When Si replacing Al neighboring C replacing Al in sapphire (Al2O3) (charge +1, spin 1/2, about C3 symmetry, nucleus: Al with 6 O at 1.82 to 2.17 Å, 3.0 Å from the atom with the most spin, mean of 3 alike) is calculated with HSE, the ²⁷Al quadrupolar coupling constant is 5.09 MHz, the asymmetry parameter η is 0.58, the spin density integrated over the atom's Voronoi cell is 0.003 electrons, the s-orbital spin population in the atom's PAW sphere is 0.001 electrons, the p contribution to the site's PAW-sphere spin magnetisation is 0.001 electrons and the Nd↑ − Nd↓ in the atom's PAW sphere is 0.001 electrons.
When S replacing N neighboring Hf replacing Al in wurtzite AlN (space group P6_3mc, no. 186) (charge 0, spin 1, about C3v symmetry, nucleus: Al with 4 N at 1.86 to 1.96 Å, 2.78 Å from the atom with the most spin, mean of 3 alike) is calculated with PBEsol on HSE06 geometries, the ²⁷Al quadrupolar coupling constant is -4.30 MHz and the spin density integrated over the atom's Voronoi cell is 0.048 electrons.